Calculated properties

| Compound | Space group | System | Method | Result |
|---|---|---|---|---|
| NdTe3 | Cmcm | sheet, 1 layer | r²SCAN+D3(BJ) | degree of spin polarisation around E_F 29.67 %; largest atomic spin magnetic moment 2.787 Bohr magnetons |
| ScAl5N6 | P-4m2 | neutral N vacancy (site 2 of 3), 48-atom cell, from the pure elements | PET-OMat-S+D3(BJ) (machine-learned potential) | ΔE_f 4.37 eV |